Task: estimate the r2SCAN result for Ge1 Pd6 Sn2 [P-62m, No. 189].
Answer: ε″ (interband, 0.5 eV) 28, ε″ (interband, 0.75 eV) 16, ε″ (interband, 1 eV) 16, ε″ (interband, 1.25 eV) 20, ε″ (interband, 1.5 eV) 22 and ε″ (interband, 2 eV) 27

Task: estimate the r²SCAN+rVV10 result for LaAuSb2 [I4/mmm].
Answer: ε″ (interband, 0.5 eV) 23, ε″ (interband, 0.75 eV) 17, ε″ (interband, 1 eV) 13, ε″ (interband, 1.25 eV) 13, ε″ (interband, 1.5 eV) 16 and ε″ (interband, 2 eV) 25

Task: estimate the r²SCAN+rVV10 result for CaScBi2 [R-3m].
Answer: ε″ (interband, 0.5 eV) 9.0, ε″ (interband, 0.75 eV) 19, ε″ (interband, 1 eV) 17, ε″ (interband, 1.25 eV) 12, ε″ (interband, 1.5 eV) 13 and ε″ (interband, 2 eV) 11

Q: What does r2SCAN give for Pd6Cu2Zn [Fmmm]?
A: The ε″ (interband, 0.5 eV) is 45, the ε″ (interband, 0.75 eV) is 41, the ε″ (interband, 1 eV) is 32, the ε″ (interband, 1.25 eV) is 25, the ε″ (interband, 1.5 eV) is 22 and the ε″ (interband, 2 eV) is 15.

Task: estimate the r2SCAN result for Ge2 Rh3 Y1 [P6/mmm, No. 191].
Answer: ε″ (interband, 0.5 eV) 30, ε″ (interband, 0.75 eV) 33, ε″ (interband, 1 eV) 38, ε″ (interband, 1.25 eV) 25, ε″ (interband, 1.5 eV) 17 and ε″ (interband, 2 eV) 20

Task: estimate the r2SCAN result for La6Sn3N2 [I4/mmm].
Answer: ε″ (interband, 0.5 eV) 26, ε″ (interband, 0.75 eV) 16, ε″ (interband, 1 eV) 15, ε″ (interband, 1.25 eV) 14, ε″ (interband, 1.5 eV) 12 and ε″ (interband, 2 eV) 12

Task: estimate the r2SCAN result for B2 Ca1 La1 Pt8 [P6/mmm, No. 191].
Answer: ε″ (interband, 0.5 eV) 52, ε″ (interband, 0.75 eV) 33, ε″ (interband, 1 eV) 37, ε″ (interband, 1.25 eV) 42, ε″ (interband, 1.5 eV) 29 and ε″ (interband, 2 eV) 24

Task: estimate the r2SCAN result for Ru1 Y2 [I4/mcm, No. 140].
Answer: ε″ (interband, 0.5 eV) 46, ε″ (interband, 0.75 eV) 32, ε″ (interband, 1 eV) 38, ε″ (interband, 1.25 eV) 33, ε″ (interband, 1.5 eV) 23 and ε″ (interband, 2 eV) 17